Calculated properties

DFT (r2SCAN) run on In3Ga5As8 in R3m, neutral As vacancy (site 3 of 8), 48-atom cell, from the pure elements (remark: doubtful: the cells may differ in a second way, such as a distortion that only some of them made, so their differences needn't come from the stated change) finished: formation energy E_f = 3.56 eV
DFT (r2SCAN) run on Ga₂AlP₃ in Cc, No. 9, neutral Al vacancy defect (Vac_Al), 48-atom host supercell, chemical potentials taken from the elemental phases finished: formation energy E_f = 5.27 eV
DFT-PBEsol run on MgZn₂S₂Te in P3m1, No. 156, neutral antisite Mg on the Zn sublattice (Mg_Zn) (next to 1 S and 3 Te), 54-atom host supercell, chemical potentials taken from the elemental phases finished: formation energy E_f = -0.60 eV
hybrid DFT (HSE06) run on HfTaAl₄ in F4̄3m, No. 216, neutral Al vacancy defect (Vac_Al), 24-atom host supercell, chemical potentials taken from the elemental phases (remark: doubtful: it includes the strain energy of another functional's geometry) finished: formation energy E_f = 0.28 eV
DFT (r2SCAN) run on MgCd₆ZnSe₈ in P4̄2m, No. 111, neutral Cd vacancy defect (Vac_Cd) (site 2 of 3), 32-atom host supercell, chemical potentials taken from the elemental phases finished: formation energy E_f = 3.92 eV
DFT (r2SCAN) run on Ga₄P₂AsSb in Pm, No. 6, neutral antisite Ga on the As sublattice (Ga_As), 32-atom host supercell, chemical potentials taken from the elemental phases (remark: doubtful) finished: formation energy E_f = 1.73 eV
PET-OMat-S+D3(BJ) (machine-learned potential) run on LiHg₂AlSe₄ in I4̄, No. 82, neutral Al interstitial (Alᵢ), 40-atom host supercell, chemical potentials taken from the elemental phases finished: formation energy E_f = 0.91 eV
r2SCAN+rVV10 run on HCrO₂ in Cc, No. 9, neutral O interstitial (Oᵢ), 32-atom host supercell, chemical potentials taken from the elemental phases finished: formation energy E_f = 3.15 eV
DFT-PBEsol run on HfAu₅ in C2/m, No. 12, neutral Au vacancy defect (Vac_Au) (site 3 of 3), 36-atom simulation cell, Au-rich chemical potentials finished: formation energy E_f = 1.12 eV
MACE-MPA-0 (machine-learned potential) run on Rh₄NiZnIn₂ in P4/mmm, No. 123, neutral In vacancy defect (Vac_In) (site 1 of 2), 32-atom host supercell, chemical potentials taken from the elemental phases finished: formation energy E_f = 3.06 eV
hybrid DFT (HSE06) run on BaMo6Te8 in R-3, neutral Te interstitial, 30-atom cell, from the pure elements (remark: doubtful: it includes the strain energy of another functional's geometry) finished: formation energy E_f = 1.68 eV
DFT (r2SCAN) run on Mg₂Zn₃S₄Te in Cm, No. 8, neutral Mg vacancy defect (Vac_Mg) (3-fold site), 30-atom host supercell, chemical potentials taken from the elemental phases finished: formation energy E_f = 4.70 eV